Simulation summary

La1 Si2 (I4$_{1}$/amd), $\mathrm{Si_{i}}$ center by RPBE + transition-state theory with r2SCAN vibrations (remark: the same calculation in r2SCAN missed its lab check on diffusion in compounds; a lower path may exist) → base-10 logarithm of the point-defect diffusivity (cm²/s) at 300 °C for migration within the basal plane -7.6